Calculated properties

LaTaN₂S [P4mm] was studied in SCAN+rVV10, where its V/N equals 17.8 A^3/atom.

K2SeO3 [P-3m1] was studied in PBEsol, where its formation energy from the elements equals -1.52 eV per atom. In the lab, K2SeO3 (phase not stated) shows a formation enthalpy of -979.5 kJ/mol (298 K).